We ran r2SCAN with HSE06 band edges on a Sn-on-Mg antisite (Sn(Mg)) in chalcopyrite MgSnP2 and found that its number of unpaired electrons (q = +2) is 0.00, its number of unpaired electrons (q = +1) is 1 and its number of unpaired electrons (q = 0) is 0.00.
We ran RPA+ on r2SCAN's orbitals on He diffusing interstitially in diamond-cubic germanium (charge state 0) and found that its barrier to long-range migration in 3D is 0.62 eV.
We ran HSE06 on an O atom occupying a F lattice site (O(F)) in ThNF (thorium nitride fluoride) [R-3m, No. 166] and found that its (0/-1) acceptor level above the valence band is 0.04 eV and its (0/-1) acceptor level below the conduction band is 3.24 eV.
When the (121) surface plane of Y2ZnS4 [Pnma, No. 62] (terminated by a half-occupied layer of S over S, a half-occupied layer of S and S) is calculated with r²SCAN, the surface energy is 0.8 J/m².
When ScSe5 [Cmcm, No. 63] is calculated with r2SCAN+rVV10, the exfoliation energy per unit area is 17.3 meV Å⁻², the energy cost per atom of exfoliating a layer is 62 meV atom⁻¹, the N(EF) of the monolayer is 0.26 per eV per atom, the work function of the layer is 5.76 eV and the geometric thickness of one layer (without vdW radii) is 5.71 angstrom.
We ran r²SCAN on the (010) surface plane of rooseveltite (bismuth arsenate) (terminated by a half-occupied layer of O over O, BiO, As, O, O, As, BiO, O, 2 O and O) and found that its O surface-atom displacement along the outward normal, referenced to the slab center is -0.23 angstrom.
We ran r2SCAN with HSE06 band edges on an Er atom occupying a Hg lattice site (Er(Hg)) in Cu2HgSnSeS3 [Cm, No. 8] (in the growth regime where the defect forms most readily) and found that its formation energy in the +1 charge state with the Fermi level at the valence band maximum is 0.66 eV and its formation energy in the 0 charge state with the Fermi level at the valence band maximum is 1.27 eV.
We ran PBE0 on the Y–Sr complex (Y(Hf)–Sr(Hf)) in ordered Hf0.5Zr0.5O2 [Pc, No. 7] (ordered alloy) and found that its (0/-1) acceptor level above the valence band is 1.24 eV and its (-1/-3) transition level above the valence band is 1.84 eV.
When the (010) surface of Sr5Cd2Sb5F [Cmcm] (ending in half a plane of Sb over 2 Sr) is calculated with r2SCAN+rVV10, the work function φ is 3.4 eV.
We ran r2SCAN+rVV10 on the (100) surface plane of BaCaMgSbAs [Cmc21, No. 36] (terminated by BaCaMgSbAs over BaCaMgSbAs) and found that its surface energy is 0.9 J/m².
We ran r²SCAN on a neutral missing Se atom (V(Se)) in Sc2SeS2 [Immm, No. 71] (selenium chemical potential at its upper limit) and found that its formation energy of the unrelaxed defect is 4.49 eV and its change in net magnetisation is 0.0 μ_B.
We ran r²SCAN on the S–C complex (S(O)–C(O)) in monoclinic gallium oxide (remark: C_O–S_O(+6) may not be converged; C_O–S_O(+4) may not be converged; the host may rearrange around C_O–S_O(+4); the host may rearrange around C_O–S_O(+6)) and found that its (+6/+4) transition level above the valence band is 0.48 eV.